Calculated properties

formula & symmetry & system & method & result \\
\hline
tetragonal Mo1 Pt4 & #87 & (100) slab, 9.3 Å film & r2SCAN & mean distance to the nearest neighbour 2.672 Å; distance between the film's outermost nuclei 8.425 Å; shortest distance between two atoms 2.639 Å \\
Au2AgZn & R-3m & - & vdW-DF3-opt2 & density of states within about 0.2 eV of the Fermi level 0.255 states/eV per atom; mean Fermi velocity 11.69 10⁵ m/s \\